DFT results

GGA-PBEsol gives Lu4SnC2Bi (P-6m2) a density of 10.84 g/cm³, a mean distance to the nearest neighbour of 2.593 Å, a lattice constant a of 3.504 Å, a lattice constant c of 15.15 Å and a mean distance from the Bi site to its 12 nearest neighbours of 3.377 Å.
r2SCAN meta-GGA gives InGa5PAs5 (Pmm2) a density of 5.183 g/cm³, a mean distance to the nearest neighbour of 2.454 Å, a lattice constant a of 4.029 Å, a lattice constant b of 4.029 Å, a lattice constant c of 17.15 Å and a mean distance from the As site to its 4 nearest neighbours of 2.485 Å.
r2SCAN meta-GGA predicts that BeHgZn2Te4 (I-4, No. 82) has a density of 6.203 g/cm³, a mean distance to the nearest neighbour of 2.564 Å, a lattice constant a of 6.105 Å, a lattice constant c of 12.22 Å and a mean distance from the Be site to its 4 nearest neighbours of 2.478 Å.
GGA-PBEsol predicts that Ag2FePbS4 (Fmm2) has a density of 5.633 g/cm³, a mean distance to the nearest neighbour of 2.307 Å, a lattice constant a of 7.797 Å, a lattice constant b of 8.459 Å, a lattice constant c of 10.85 Å and a mean distance from the Pb site to its 4 nearest neighbours of 2.741 Å.
GGA-PBEsol gives NiCo2Cd3 (P4/mmm, No. 123) a density of 9.893 g/cm³, a mean distance to the nearest neighbour of 2.648 Å, a lattice constant a of 3.028 Å, a lattice constant c of 9.409 Å and a mean distance from the Cd site to its 8 nearest neighbours of 2.654 Å.
r2SCAN meta-GGA gives BaZrTe3 (Cmmm, No. 65) a density of 5.578 g/cm³, a mean distance to the nearest neighbour of 2.996 Å, a lattice constant a of 7.829 Å, a lattice constant b of 16.50 Å, a lattice constant c of 5.635 Å and a mean distance from the Te site to its 2 nearest neighbours of 2.873 Å.
r²SCAN+rVV10 predicts that Hf3WSe5Te3 (P3m1, No. 156) has a density of 8.021 g/cm³, a mean distance to the nearest neighbour of 2.704 Å, a lattice constant a of 3.730 Å, a lattice constant c of 25.72 Å and a mean distance from the W site to its 6 nearest neighbours of 2.678 Å.
r2SCAN meta-GGA predicts that Hf2As3S (P4mm, No. 99) has a density of 9.185 g/cm³, a mean distance to the nearest neighbour of 2.727 Å, a lattice constant a of 3.751 Å, a lattice constant c of 7.888 Å and a mean distance from the Hf site to its 9 nearest neighbours of 2.809 Å.
HSE06 hybrid DFT gives Cd3In3P3SeS2 (Cm, No. 8) a density of 4.859 g/cm³, a mean distance to the nearest neighbour of 2.550 Å, a lattice constant a of 7.253 Å, a lattice constant b of 12.56 Å, a lattice constant c of 7.295 Å and a β of the conventional cell of 109.3 °.
r2SCAN meta-GGA predicts that CdGeBi2 (I-42d, No. 122) has a density of 7.186 g/cm³, a mean distance to the nearest neighbour of 2.796 Å, a lattice constant a of 6.621 Å, a lattice constant c of 12.71 Å and a mean distance from the Bi site to its 4 nearest neighbours of 2.831 Å.
r2SCAN meta-GGA gives TiMo2Al (Ama2) a density of 7.178 g/cm³, a mean distance to the nearest neighbour of 2.542 Å, a lattice constant a of 5.008 Å, a lattice constant b of 6.980 Å, a lattice constant c of 7.062 Å and a mean distance from the Ti site to its 14 nearest neighbours of 2.900 Å.
r2SCAN meta-GGA gives TaGe (Pnma, No. 62) a density of 12.70 g/cm³, a mean distance to the nearest neighbour of 2.612 Å, a lattice constant a of 6.135 Å, a lattice constant b of 4.326 Å, a lattice constant c of 4.996 Å and a mean distance from the Ta site to its 7 nearest neighbours of 2.704 Å.
r2SCAN meta-GGA gives KNaTeCl6 (P312) a density of 2.374 g/cm³, a mean distance to the nearest neighbour of 2.652 Å, a lattice constant a of 6.978 Å, a lattice constant c of 6.675 Å and a mean distance from Cl to its 3 nearest neighbours of 2.833 Å.
r2SCAN meta-GGA predicts that CaCdPH (R-3m) has a density of 4.061 g/cm³, a mean distance to the nearest neighbour of 2.284 Å, a lattice constant a of 4.259 Å, a lattice constant c of 28.81 Å and a mean distance from the Cd site to its first shell of neighbours of 1.905 Å.
r2SCAN meta-GGA gives Ti3TaIr2 (Cmmm, No. 65) a density of 12.75 g/cm³, a mean distance to the nearest neighbour of 2.689 Å, a lattice constant a of 4.487 Å, a lattice constant b of 13.45 Å, a lattice constant c of 3.059 Å and a mean distance from the Ta site to its 8 nearest neighbours of 2.728 Å.
r2SCAN meta-GGA predicts that ordered In2.5Al0.5N2As (P3m1, No. 156) has a density of 6.098 g/cm³, a mean distance to the nearest neighbour of 2.225 Å, a lattice constant a of 3.670 Å, a lattice constant c of 18.84 Å and a mean distance from the In site to its first shell of neighbours of 2.199 Å.